We ran r2SCAN+U on MoCeLi$_{2}$F$_{8}$ (P$\bar{1}$, triclinic) and found that its field gradient Vzz (Li) is 0.118 ×10²¹ V/m², its field gradient's asymmetry (Li) is 0.19, its quadrupole coupling size (Li) is 0.114 MHz, its highest NQR line (Li) is 0.057 MHz, its field gradient Vzz (Mo) is -5.31 ×10²¹ V/m² and its field gradient's asymmetry (Mo) is 0.95.
When Bi$_{2}$GaLa (P6/mmm, hexagonal) is calculated with r2SCAN+rVV10, the nearest neighbours (Ga–Ga) is 2.47 Å, the nearest neighbours (Ga–Bi) is 2.93 Å, the nearest neighbours (Bi–Bi) is 3.24 Å and the nearest neighbours (La–Bi) is 3.35 Å.